Simulation summary

Compound  Space group  System  Functional  Remark  Result
monoclinic HfO2  P21/c  interstitial C  r²SCAN  -  Bader charge of the C atom (defect charge -2) -0.97 e
inverse spinel SnZn$_2$O$_4$  P4$_1$22  C dopant on a Sn site  r²SCAN  this charge state isn't settled  Bader charge of the C atom (defect charge +4) 2.32 e; Bader charge of the C atom (defect charge +2) 2.32 e; Bader charge of the C atom (defect charge +1) 2.32 e